DFT results

formula & symmetry & functional & remark & result \\
\hline
Ga₂Cu₂YLa & P-3m1 & vdW-DF2 & - & E_f -0.5 eV atom⁻¹ \\
K₃RbCs₂At₆ & Cm & PET-MAD-S 1.6 (machine-learned potential) & - & cell volume per atom 56 Å³/atom \\
Mg₂SrS₃ & P-3m1 & DFT-PBEsol & without LO-TO splitting & highest phonon wavenumber at q = 0 (without LO–TO splitting) 354 1/cm \\
Y3CuAl5 & P-62m & DFT-PBEsol & without LO-TO splitting & highest phonon wavenumber at q = 0 (without LO–TO splitting) 304 1/cm \\
ZrTiNi6 & Cmmm & DFT-HSE06 & - & E_f -0.4 eV atom⁻¹ \\
Mn₈BC₃ & P422 & LAK & doubtful: it includes the strain energy of another functional's geometry & E_f 0.8 eV atom⁻¹ \\
ordered Rb₀.₅K₁.₅N₂F & Cm & DFT-PBEsol & - & density of states within about 0.2 eV of the Fermi energy 0.465 states/eV per atom \\
Zn₅Sr & P6/mmm & DFT-PBEsol & - & E_f -0.2 eV atom⁻¹ \\